DFT (r2SCAN) run on ScInN2 in R3m finished: direction-averaged optical dielectric constant = 6.428, mean long-wavelength refractive index = 2.535
DFT-PBEsol run on SnSiGe₂ in Pm, no. 6 finished: average volume per atom = 24.7 Å3/atom